* IrAlS [Pmn21, no. 31]: HSE06 calculated E_g^dir 1.605 eV
* TiCr2CN2 [P3m1, no. 156]: PBEsol N(E) within ~0.2 eV of E_F 0.535 states/eV per atom, spin polarization near the Fermi level -7.85 %, Hill-averaged shear modulus G_H 209.8 GPa, aggregate Young's modulus Y (VRH) 520.1 GPa, elastic constant C11 563.4 GPa, elastic constant C12 215.8 GPa